We ran ωB97M-V/SMD//B3LYP-D4 with no outer waters on [HfF₃(OH)₃]²⁻ in aqueous solution (octahedral, singlet) and found that its Wiberg bond order from Hf to F is 0.55 and its Wiberg bond order from Hf to hydroxide is 0.66.